First-principles data

* Zn3Cd3S5Se (P3m1), +1% [11-20] uniaxial strain: PBEsol reciprocal of the direction-averaged inverse hole effective mass 0.335 m0, strain energy 0.372 meV atom⁻¹, σ_uniaxial (tensile > 0) 0.625 GPa
* rhombohedral In2O3, +2% biaxial strain parallel to (0001): HSE06@PBE calculated E_gap 2.15 eV; vs experiment: unstrained In2O3 (corundum type, R-3c): band gap = 3.0 eV (approximate)
* B4 MgO: LDA E_f -2.92 eV atom⁻¹; vs experiment: MgO (Fm-3m): formation enthalpy = -597.98 kJ/mol (298 K)
* AlAuS2 (R3m): PET-OMat-S (machine-learned potential) (remark: without LO-TO splitting) highest optical phonon frequency at Γ 427 1/cm
* SnGeSi14 (P-42m), +0.8% biaxial strain in the (001) plane: LDA calculated lowest direct bandgap 0.223 eV
* Mg4TeSe3 (R3m), -3% biaxial strain in the (0001) plane, other dimensions held: PBE calculated lowest direct bandgap 1.541 eV
* SbGaSe2Te, sheet: PBE E_vac − EF 5.36 eV
* AlTlF4 (I4/mcm), +1.5% biaxial strain in (110), no Poisson relaxation: PBEsol effective mass of electrons 0.54 m0
* cubic PbZrO3 (Pm-3m): CHGNet 0.3.0 (machine-learned potential) vL (polycrystal) 5.453 km/s, shear sound speed (polycrystalline) 2.313 km/s, ΘD (elastic) 316.1 K
* ZrTi3Si4 (Pmmm), +1.6% biaxial strain parallel to (010): PET-OMat-S (machine-learned potential) volume 15.6 Å³/atom
* alpha-GeTe (R3m), +1.5% biaxial strain in (0001), no Poisson relaxation: revPBE (remark: without LO-TO splitting) highest optical phonon frequency at Γ 126 1/cm; vs experiment: unstrained GeTe (rhombohedral, R3m): highest zone-centre phonon = 122 cm⁻¹ (A1 mode, Raman)
* GaIn6P5As2 (I4mm), +2.4% biaxial strain in (001), no Poisson relaxation: WC calculated E_gap 0.00 eV
* TiSiO4 (R-3m), pressure: 2 GPa: PBE (V − V0)/V0 -1.770 %
* TlAlPAs (Pmm2): BLYP shear modulus (VRH average) 28.78 GPa, E_VRH 71.69 GPa, Poisson's ratio (Hill) 0.245, vL (polycrystal) 4.109 km/s, shear sound speed (polycrystalline) 2.387 km/s, ΘD (elastic) 260.6 K
* VHfS4 (P-3m1): HSE06 highest spin magnetic moment among all atomic sites 1.252 μ_B
* ScNbO4 (P-4m2): PBEsol (remark: doubtful) effective mass of electrons 0.58 m0